When Sc<sub>2</sub>CCl<sub>2</sub> in R3m is calculated with HSE, the computed E<sub>gap</sub> is 1.57 eV.

When MgAs<sub>2</sub>O<sub>6</sub> in P-31m is calculated with GGA-PBEsol, the magnetic moment per atom is 0.00 μB/atom.

We ran r²SCAN on CaPdSb in F-43m and found that its E<sub>f</sub> is -0.90 eV/atom.

When Na<sub>2</sub>Al<sub>2</sub>O(BO<sub>3</sub>)<sub>2</sub> in P-31c is calculated with r²SCAN, the volumetric mass density is 2.53 g/cc, the energy relative to competing phases is 11 meV per atom and the crystal binding energy relative to isolated atoms is 5.97 eV/atom. In the lab, it shows a density of 2.532 g/cm³ (trigonal, powder, calculated from X-ray cell, X-ray Rietveld refinement).

When Cs<sub>2</sub>SbF<sub>5</sub> in Cmcm is calculated with r²SCAN, the self-trapping energy of the hole polaron is 1.41 eV and the energy of the self-trapped hole level above the valence band maximum is 3.04 eV.

When Ni2Co2SmSb in Cmmm, orthorhombic is calculated with r²SCAN (remark: 4f moments left out), the magnetic moment per atom is 0.78 μB/atom.

When Pb<sub>2</sub>(BF<sub>4</sub>)ClF<sub>2</sub> in Cm is calculated with HSE06+D3, the computed E<sub>gap</sub> is 5.00 eV.

When KCuSc<sub>2</sub>Te<sub>4</sub> in R3m is calculated with r2SCAN+rVV10, the volumetric mass density is 5.05 g/cc, the energy relative to competing phases is 14 meV per atom and the crystal binding energy relative to isolated atoms is 4.13 eV/atom.